formula; case; functional; remark; net charge on the attacked W by Bader partitioning [e]; Bader charge of the leaving oxygen [e]
a-WO₃; reaction W-O + H2S → W-SH + H-O of one molecule with one W-O bond, at one 1.7 Å bond picked for a low product, with the attacked W bonded to 4 O, and the leaving O to 1 W, before the molecule comes; r2SCAN+rVV10; "a learned potential made the glass; its cells are open ones, with large voids"; 2.89; -0.80